First-principles data

## monoclinic Rh2Ni5Al7 (space group P2/m)
DFT-r2SCAN results
lattice constant a: 6.545 Å
length of lattice vector b: 2.886 Å
c: 9.132 Å

## tetragonal BeHgZn2Te4 (space group I-4), gallium substituting for zinc (site 2 of 2), sublattice concentration 1/10
DFT-r2SCAN results
lattice constant a: 6.138 Å
c: 12.22 Å
mean distance between the dopant and its 4 nearest neighbours: 2.795 Å
relative change in volume per atom: 1.107 %